monoclinic LuAu2ScSe4 (P21/c); r2SCANh; formation energy from the elements: -1.27 eV atom⁻¹
orthorhombic CaV2O5 (Pmmn), temperature: 300; Boltzmann equation in PET-MAD, on a structure that the potential relaxed and DFT didn't; average lattice thermal conductivity at 300 K from the Boltzmann transport equation with a machine-learned potential: 5.13 W/m-K; κph at 300 K along the most thermally conductive direction, from the BTE using a machine learning potential (MLP): 6.85 W/m-K; lattice contribution to the thermal conductivity at 300 K, minimized over direction (Boltzmann equation, ML interatomic potential): 3.77 W/m-K; ratio of maximum to minimum directional lattice thermal conductivity at 300 K from the Boltzmann transport equation with a machine learning interatomic potential: 1.81; average isotopically pure lattice thermal conductivity at 300 K (BTE, machine-learning potential): 5.15 W/m-K; average phonon linewidth-to-frequency ratio at 300 K from the Boltzmann transport equation with a machine-learned interatomic potential: 2.05 %
trigonal Y2InBi3 (P-3m1); r2SCAN meta-GGA; bulk modulus K: 52 GPa
tetragonal Cu3HgZn2GaSiTe8 (P-4); HSE06 hybrid DFT; formation energy from the elements: -0.37 eV atom⁻¹
cubic Mg2CoH6 (Fm-3m); r2SCAN meta-GGA; smallest principal value of the plasma frequency tensor: 3.39 eV; maximum plasma frequency over all directions: 3.39 eV; plasma frequency ωp along a: 3.39 eV; plasma energy along the b direction: 3.39 eV; c-axis plasma frequency: 3.39 eV; rms group velocity of electrons at the Fermi energy: 5.20 10⁵ m/s
trigonal Fe3GaAsTe3 (P-3m1); r2SCAN meta-GGA; ρ: 6.22 g/cm³; energy above the convex hull of competing phases: 73 meV atom⁻¹; cohesive energy: 3.46 eV atom⁻¹; D(EF): 0.24 per eV per atom
monoclinic Sc3TeS (P21/m); r2SCAN meta-GGA; ρ: 4.61 g/cm³; energy above the convex hull of competing phases: 95 meV atom⁻¹; cohesive energy: 4.76 eV atom⁻¹; D(EF): 0.66 per eV per atom
monoclinic CuCrP2S6 (P21/c); r2SCAN+rVV10; ρ: 3.12 g/cm³; energy above the convex hull of competing phases: -5 meV atom⁻¹; cohesive energy: 3.85 eV atom⁻¹
WTe2 (R-3m), (0001) surface; r2SCAN+rVV10; ionisation energy: 4.89 eV
hexagonal NbOF (P63mc); r2SCAN+rVV10; calculated VBM–CBM gap: 1.36 eV
tetragonal Mo3Sb4AsTe2 (I4/mmm); r2SCAN+rVV10; ρ: 8.56 g/cm³; energy above the convex hull of competing phases: 23 meV atom⁻¹; cohesive energy: 3.89 eV atom⁻¹
rhombohedral CaLaAgSeS2 (R3m); r2SCAN with the gap of HSE06, with independent particles; Im(ñ) of the film at 248 nm: 1.23; n_film(248 nm): 2.78
tetragonal CeCmO4 (P4/mmm); HSE06 hybrid DFT; calculated VBM–CBM gap: 1.36 eV
rhombohedral MnPd3O8 (R-3m); HSE06 hybrid DFT; calculated VBM–CBM gap: 3.20 eV
orthorhombic Sr2MgBi2 (Cmc21), temperature: 300; r2SCAN+rVV10; r2SCAN Boltzmann-transport lattice thermal conductivity κl along the best-conducting direction at 300 K: 2.01 W/m-K; direction-averaged phonon thermal conductivity of the isotopically pure crystal at 300 K from the Boltzmann transport equation with r2SCAN: 1.55 W/m-K; 4-phonon to total scattering rate ratio for heat-carrying modes (phonon BTE, r2SCAN, 300 K): 8.9 %; mean free path above which phonons carry half of the heat at 300 K (Boltzmann transport, r²SCAN): 27.7 nm; lattice thermal conductivity κa at 300 K from r2SCAN BTE calculations: 2.01 W/m-K; lattice thermal cond. κ_latt ∥ b (T = 300 K, r2SCAN, Boltzmann eq.): 1.19 W/m-K
CoTiN2 (I-42d), (112) surface; r2SCAN meta-GGA (remark: may be polar); surface energy: 1.87 J/m^2
orthorhombic NaBi(CO3)2 (Pmc21); rev-vdW-DF2; calculated VBM–CBM gap: 3.42 eV
triclinic MnV5O12 (P1); r2SCAN+U; volume per atom: 9.8 A^3/atom
tetragonal HfTaNb2C2N2 (I4/mmm); anisotropic Eliashberg theory in PBEsol; anisotropic Eliashberg Tc: 16.9 K
HgCd2PoTe2 (P3m1); r2SCAN+rVV10; bulk modulus K: 41 GPa
rhombohedral KYHf3CN4(0001) (R3m); r2SCAN meta-GGA (remark: may be polar); surface energy: 0.79 J/m^2
orthorhombic Cs2Au (Pbcn), wavelength: 1550, thickness: 10; r2SCAN meta-GGA; CIELAB a*: 20; CIELAB b*: 40; metric chroma (C*): 45; solar absorptivity of a planar surface: 78 %; visible light transmittance of a film 10 nm thick: 84 %; width of the energy window where the principal components of Re ε differ in sign: 0.00 eV
LaMg2NbN4 (P3121), temperature: 1000, phases: crystal; r2SCAN meta-GGA; V_cryst (AIMD, 1000 K): 14.97 A^3/atom
Ag2ZnSiTe4 (I-4), temperature: 300; Boltzmann equation in PET-MAD, on a structure that the potential relaxed and DFT didn't; average lattice thermal conductivity at 300 K from the Boltzmann transport equation with a machine-learned potential: 1.72 W/m-K; κph at 300 K along the most thermally conductive direction, from the BTE using a machine learning potential (MLP): 1.74 W/m-K; lattice contribution to the thermal conductivity at 300 K, minimized over direction (Boltzmann equation, ML interatomic potential): 1.67 W/m-K; ratio of maximum to minimum directional lattice thermal conductivity at 300 K from the Boltzmann transport equation with a machine learning interatomic potential: 1.04; average isotopically pure lattice thermal conductivity at 300 K (BTE, machine-learning potential): 1.73 W/m-K; average phonon linewidth-to-frequency ratio at 300 K from the Boltzmann transport equation with a machine-learned interatomic potential: 3.01 %